Calculations on Cu2AlS3 in Cc, monoclinic (temperature: 300) with Boltzmann equation in PET-MAD, on a structure that the potential relaxed and DFT didn't yield a proportion of heat-carrying phonon scattering due to 4-phonon interactions at 300 K (Peierls-Boltzmann equation, machine-learning force field) of 15.5 %, a MLIP-BTE mean free path Λ_50 at 50% thermal conductivity accumulation at 300 K of 199.4 nm, an aa component of the lattice thermal conductivity tensor at 300 K (phonon Boltzmann equation, ML interatomic potential) of 11.11 W m⁻¹ K⁻¹, a b-axis lattice thermal conductivity at 300 K (machine-learned interatomic potential, phonon BTE) of 8.41 W m⁻¹ K⁻¹ and a κ_L,c(300 K) from MLIP + phonon BTE of 10.83 W m⁻¹ K⁻¹.

Calculations on Mg2CdS3 in Cc, monoclinic (temperature: 300) with Boltzmann equation in PET-MAD, on a structure that the potential relaxed and DFT didn't yield a proportion of heat-carrying phonon scattering due to 4-phonon interactions at 300 K (Peierls-Boltzmann equation, machine-learning force field) of 10.5 %, a MLIP-BTE mean free path Λ_50 at 50% thermal conductivity accumulation at 300 K of 160.7 nm, an aa component of the lattice thermal conductivity tensor at 300 K (phonon Boltzmann equation, ML interatomic potential) of 8.66 W m⁻¹ K⁻¹, a b-axis lattice thermal conductivity at 300 K (machine-learned interatomic potential, phonon BTE) of 6.41 W m⁻¹ K⁻¹ and a κ_L,c(300 K) from MLIP + phonon BTE of 8.95 W m⁻¹ K⁻¹.

Calculations on Al8BiP7 in F-43m, cubic (temperature: 300) with Boltzmann equation in PET-MAD, on a structure that the potential relaxed and DFT didn't yield a proportion of heat-carrying phonon scattering due to 4-phonon interactions at 300 K (Peierls-Boltzmann equation, machine-learning force field) of 9.9 %, a MLIP-BTE mean free path Λ_50 at 50% thermal conductivity accumulation at 300 K of 86.4 nm, an aa component of the lattice thermal conductivity tensor at 300 K (phonon Boltzmann equation, ML interatomic potential) of 30.14 W m⁻¹ K⁻¹, a b-axis lattice thermal conductivity at 300 K (machine-learned interatomic potential, phonon BTE) of 30.14 W m⁻¹ K⁻¹ and a κ_L,c(300 K) from MLIP + phonon BTE of 30.14 W m⁻¹ K⁻¹.

With Boltzmann equation in PET-MAD, on a structure that the potential relaxed and DFT didn't, we obtain for Cu2Ga2Te3Se in C2, monoclinic (temperature: 300) a proportion of heat-carrying phonon scattering due to 4-phonon interactions at 300 K (Peierls-Boltzmann equation, machine-learning force field) of 14.9 %, a MLIP-BTE mean free path Λ_50 at 50% thermal conductivity accumulation at 300 K of 145.5 nm, an aa component of the lattice thermal conductivity tensor at 300 K (phonon Boltzmann equation, ML interatomic potential) of 9.76 W m⁻¹ K⁻¹, a b-axis lattice thermal conductivity at 300 K (machine-learned interatomic potential, phonon BTE) of 9.05 W m⁻¹ K⁻¹ and a κ_L,c(300 K) from MLIP + phonon BTE of 9.01 W m⁻¹ K⁻¹.